Computed values

| formula | system | theory | remark | C_Q(¹⁷O) [MHz] |
|---|---|---|---|---|
| InGaZnO4 with an amorphous structure | O atom (bonded to 2 In, 1 Ga and 1 Zn; 2.52 Å from the defect) at an O vacancy holding one H (charge +1; as H on metal; the missing O was bonded to 2 In, 1 Ga and 1 Zn; nearest metals Ga at 2.0 Å, In at 2.3 Å, Zn at 2.3 Å, In at 2.4 Å and Zn at 3.3 Å) | LAK on r2SCAN geometries | such values missed their lab check; a learned potential made the glass | 1.80 |